DFT results

Task: estimate the LDA result for orthorhombic Re5Fe [Cmmm] (in the unit cell of Mn5Fe) (remark: doubtful: a control may not isolate what it is meant to, or may not be quite as described).
Answer: density of states within about 0.2 eV of the Fermi level 0.951 states/eV per atom

Q: What does SG4 give for orthorhombic Nb2Co2GeTi [Pmc21] (remark: doubtful: the average over energy may be far from the value at the Fermi level itself, and can even change the other way)?
A: The density of states within about 0.4 eV of the Fermi level is 0.831 states/eV per atom.

Q: What does MS-PBEl give for orthorhombic K3BrI2 [Imm2]?
A: The volume is 62.4 Å³/atom.

Task: estimate the PBEsol result for tetragonal Nb4FeIr3 [I4/mmm].
Answer: volume 15.2 Å³/atom